Calculated properties

## amorphous oxide of In and Ga in the atomic ratio 1:1, H atom (neighbours Ga at 1.67 Å (which has 3 O), Ga at 1.89 Å (4 O); nearest O at 2.52 and 2.54 Å) at an O vacancy holding one H (charge +1; as H on metal; the missing O was bonded to 3 Ga; nearest metals Ga at 1.7 Å, Ga at 2.0 Å, Ga at 2.3 Å, Ga at 3.3 Å and In at 3.5 Å)
LAK on r2SCAN geometries results
remark: such values missed their lab check, which had only other elements; a learned potential made the glass
²H C_Q: 0.074 MHz
η_Q: 0.08

## zirconium disilicide (space group No. 63), bound B–vacancy pair, with the vacancy on the Si site,, energetically most favorable Si site, B adjacent to 2 Si
DFT (r2SCAN) results
remark: not checked against measurements
E_b of interstitial B to the vacancy (no ZPE, E_b > 0 for attraction): 3.02 eV
E_b of interstitial B to the vacancy (with ZPE, E_b > 0 for attraction): 3.03 eV

## a-In-Ga-Zn-O (In:Ga:Zn = 2:1:2) containing an H_i defect, average over sites
DD-PBE0 + transition-state theory with r2SCAN prefactors results
remark: a learned potential made the glass; not checked against measurements; in r2SCAN it would probably ionise first at some sites
log10 of the hop rate (s⁻¹) for the lowest-barrier H jump between metal atoms, charge state -1, 100 °C: 2.2
log10 of the hop rate (s⁻¹) for the lowest-barrier H jump between metal atoms, charge state -1, 250 °C: 5.3

## a single Cu adatom on bare IrO2(110), unreacted with the surface
DFT (PBEsol) results
remark: the same calculation in r2SCAN+rVV10 missed its lab check; may include a change of the surface itself; the thin slab distorts
binding energy relative to the free atom (positive = bound): 3.15 eV

## bare monoclinic HfO2(-111), Co atom (in C11H10Co2O5; bonded to 4 C and Co, and to O of the surface) of the adsorbed product of the step CCTBA → CO* + C11H10Co2O5* (CCTBA dissociates at its Co-C bond), coverage 0.76 per nm²
HSE06 ΔSCF on r2SCAN+rVV10 geometries results
remark: not checked against measurements; the product may have lower forms; less sure for a transition metal in a compound
core-level Co 2p3/2 binding-energy shift (relative to Co bonded to 5 C and Co in gaseous CCTBA): -0.79 eV

## surface reaction cyclo[CH(SiCl₃)CHCHCHCH](ads) → Cp(ads) + SiCl₃(ads) on Si-terminated HfSi(210) (b < c < a setting)
harmonic transition-state theory on r2SCAN+rVV10//rev-vdW-DF2 results
remark: the same calculation in rev-vdW-DF2 missed its lab check on barriers
log10 k_fwd (s⁻¹) at 200 °C: 5.4
log10 k_fwd (s⁻¹) at 300 °C: 6.6
log10 k_fwd (s⁻¹) at 400 °C: 7.5
log10 of the site-normalized backward rate constant in s⁻¹ at unit coverages, 300 °C: -10.7
common logarithm of the reaction probability per molecule striking the surface from the gas at 300 °C: -0.8

## ZrO₂(1̄11) (monoclinic, clean surface), surface Zr atom (bonded to 7 O, and to O of the adsorbate; 1.5 Å below the adsorbate-free surface's top heavy atom) beside intact adsorbed O3, surface concentration Γ = 0.75 nm⁻²
PBEsol ΔSCF on r2SCAN+rVV10 geometries results
remark: its lab check passed, but had no case like this; less sure for a transition metal in a compound
Zr 3d5/2 binding energy shift relative to the substrate peak: 0.00 eV

## Si–N bond cleavage by H₃PO₄ together with H₃O⁺ in the silicon nitride cluster model Si(NH₂)F₂-NHSiH₃ in aqueous solution, reactants plus 3 explicit H2O, preformed etchant complex conc. 1 M, associative mechanism
ωB97M-V/SMD//B3LYP-D4 results
remark: this method missed its lab check; probably overstates the barrier, as another protonated group would leave first; ωB97M-V's Si-N barriers are far below those from measured etch rates
maximum Gibbs energy rise from the reactants or any minimum to a later transition state at 25 °C: 54.3 kJ mol⁻¹
log10 of the per-bond transition state theory rate in s⁻¹ at 25 °C with 1 M preformed etchant complex: 3.3

## low-cristobalite SiO₂(101) carrying 4.9 single (Q³) SiOH groups per 100 Å², reaction O-H* + SiH3Cl → O-SiH3* + HCl (first ligand exchange), slab area 1.63 nm² per cell
HSE06-D3(BJ)//r2SCAN+rVV10 with a ωB97M-V cluster correction results
remark: r2SCAN+rVV10 missed its lab check on barriers
intrinsic activation energy (adsorbed state to transition state): 0.80 eV
energy of the transition state with respect to the infinitely separated reactants: 0.38 eV
reverse barrier from the adsorbed products: 0.78 eV
effective barrier with desorption included (largest climb from any state to a later one along the reaction path): 0.80 eV

## gaseous WCl5(OH), name: pentachloro(hydroxo)tungsten
CCSD(T)//ωB97X-D3(BJ) results
remark: not checked against measurements
IP_vert: 10.96 eV
first adiabatic ionization energy: 9.94 eV
vertical electron affinity (VEA): 3.70 eV
adiabatic electron affinity EA_ad: 4.00 eV
anion VDE: 4.11 eV

## amorphous indium gallium zinc oxide with an atomic ratio of In:Ga:Zn = 1:3:6, Zn atom (bonded to 4 O; 2.63 Å from the defect) at interstitial H (charge -1; as H on metal; nearest metals Zn at 1.6 Å, In at 2.2 Å, Zn at 2.6 Å, Ga at 2.7 Å and Ga at 3.1 Å)
DFT (r2SCAN) results
remark: not checked against measurements; a learned potential made the glass; usually not the lowest form at this charge; includes a lasting rearrangement of the glass; without the cell's charged background, about 0.2 eV higher per unit of positive charge; with the core hole its sign may differ
Zn 1s XPS binding energy shift (initial-state approximation) referenced to the mean of all Zn sites in the defect-free film: 0.01 eV
initial-state chemical shift of the Zn 1s XPS binding energy from the same atom's defect-free value: 0.06 eV

## Al(CH3)Cp adsorbed on Al/Cu-terminated η2-CuAl(001) (axes b < c < a)
rev-vdW-DF2 results
remark: this method missed its lab check
formation energy, ΔE_form, using solid Al, CH₄ gas and H₂ gas as references: 5.41 eV

## bare (110) surface of RuAl, ordered monolayer of the amine C4H11N (R-NH2 → RNH2*, R = butyl)
rev-vdW-DF2 results
remark: this kind of calculation missed its lab check; r2SCAN+rVV10's magnetism here may be an artefact
packing density with the lowest energy per molecule among 3.19, 3.99 and 5.32: 3.19 molecules/nm²

## Si(100)-(2×1), with one F on each dimer atom, one impact of a neutral 75 eV Ar atom, incident along the normal, aimed at a point 0.1 Å from the middle of the widest gap between the top atoms, on a line that passes 1.89 Å from Si 1.2 Å below the top and 0.15 Å from Si 2.5 Å below the top, slab at 0 K
r2SCAN molecular dynamics results
remark: the slab is thin for this impact; one trajectory, not a mean
final E_k(remaining atoms) at t = 538 fs: 3.10 eV
potential energy change at the end of the simulation (538 fs): 14.34 eV
cumulative energy removed by heat-bath damping at the end of the run (t = 538 fs): 12.09 eV

## F⁻-induced Ge-Ge bond breaking in Ge(OH)F₂-GeH₃ (a germanium cluster model) in water, 3 extra explicit H2O, [etchant] = 1 M, associative pathway
ωB97M-V/SMD//B3LYP-D4 results
remark: this method missed its lab check
relative Gibbs energy of the post-reaction complex (25 °C, separated reactants as zero): -7.8 kJ mol⁻¹

## uncovered (101̄0) face of ZnO in the wurtzite structure, reaction SiH3(NiPr2) → SiH3* + NiPr2* (dissociative adsorption), periodic surface cell, 1.34 nm²
r2SCAN+rVV10 results
zero-point correction to E_ads before reaction: 0.01 eV

## amorphous indium gallium zinc oxide with an atomic ratio of In:Ga:Zn = 2:3:1, O atom (bonded to 2 In, 1 Ga and 1 Zn; 2.60 Å from the defect) at interstitial H (charge -1; as H on metal; nearest metals Ga at 1.6 Å, In at 2.0 Å, Zn at 3.0 Å, Ga at 3.1 Å and In at 3.5 Å)
LAK on r2SCAN geometries results
remark: such values missed their lab check; a learned potential made the glass; usually not the lowest form at this charge; includes a lasting rearrangement of the glass
electric quadrupole coupling constant C_Q of the O-17 nucleus: -2.90 MHz

## P21/c monoclinic phase of Hf₀.₇₅Zr₀.₂₅O₂ with Sr dopants at 6.25% of cation sites and charge-neutralizing O vacancies at 3.12% of sites, fully relaxed, single Hf₂₃Zr₇Sr₂O₆₂ SQS
DFT (LDA) results
remark: not checked against measurements
length of the longest pseudocubic cell edge: 5.235 Å

## copper (space group No. 225), interstitial H paired with Co substituting for Cu, 108-site supercell, pair separation 3.99 Å, 1 common host neighbor, H coordinated by 6 Cu
DFT (r2SCAN) results
d_min(H-Cu): 1.82 Å

## amorphous oxide of In and Ga in the atomic ratio 1:5, In atom (neighbours O at 2.15, 2.18, 2.18 and 2.25 Å; H at 1.68 Å; nearest metal Ga at 2.84 Å; 1.68 Å from the defect) at an O vacancy holding one H (charge -1; as H on metal; the missing O was bonded to 1 In and 2 Ga; nearest metals Ga at 1.4 Å, Ga at 1.6 Å, In at 2.4 Å, Ga at 2.8 Å and Ga at 3.4 Å)
DFT (r2SCAN) results
remark: such values missed their lab check, which had only other elements; a learned potential made the glass; metals trap two of the electrons, and in HSE06 such forms are almost never as stable as charge +1
C_Q (e²qQ/h) of ¹¹⁵In: -413 MHz
η_Q: 0.30

## bare (101̄0) surface of AlN, ordered monolayer of the thiol C7H8S (R-SH → RS* + H*, R = benzyl, H* on a surface anion), surface density 2.59 molecules per nm², 2 in each cell
optB88-vdW on rev-vdW-DF2 geometries results
remark: not checked against measurements
per-molecule reaction energy ΔE_r (from the uncoated surface and gaseous reactant, ΔE_r < 0 favorable): -3.70 eV

## aqueous oxidation of the Ge-Ge bond of Ge(OGeH3)(GeH3)2-GeH3 (a cluster model of germanium under its native oxide) by peracetic acid, 3 additional explicit water molecules, 1 M etchant, stepwise oxidation
ωB97M-V/C-PCM//B3LYP-D4 results
remark: this method missed its lab check
Gibbs free energy of the reactant complex relative to the separated reactants at 25 °C: 35.4 kJ mol⁻¹
Gibbs energy of activation Δ‡G for TS1 measured from the isolated reactants (formation of the Ge-O bond, 25 °C): 99.4 kJ mol⁻¹
Gibbs energy of the addition intermediate at 25 °C measured from the isolated reactants: 26.9 kJ mol⁻¹
relative Gibbs energy of the post-reaction complex (25 °C, separated reactants as zero): -338.8 kJ mol⁻¹

## In vacancy decorated with 2 H atoms near the amorphous HfO₂/amorphous In₂O₃ interface, 3.0 Å deep in a-In₂O₃, measured from interface 1
HISS results
remark: one site in one model; includes a wider rearrangement of the stack; the same calculation in HSE06 missed its lab check
defect level (+5/+3) above E_V of a-In₂O₃: 1.38 eV
defect level (+5/+1) above E_V of a-In₂O₃: 1.31 eV
defect level (+3/+1) above E_V of a-In₂O₃: 1.23 eV

## parallel bilayer of H-WTe2 on HfS2 in AbC AbA stacking, registry given bottom first, anions in caps, strained to a shared lattice constant a
HSE06-D3(BJ) on r2SCAN+rVV10 geometries results
remark: not checked against measurements; rough, as the gap is nearly or fully closed
electrostatic potential step Δφ across the slab (vacuum above minus below): 92.6 mV